DFT results

| compound | space group | case | theory | remark | result |
|---|---|---|---|---|---|
| orthorhombic YTaN2O | Pmc21 | (110) surface plane, 9.4 Å film | DFT-HSE06 | - | ionization energy 6.51 eV |
| orthorhombic W2TiMoSe8 | Pmm2 | point defect Se(i)^{0}, 24-atom cell, from the pure elements | DFT-r2SCAN | doubtful: it includes the strain energy of another functional's geometry | formation energy 3.00 eV |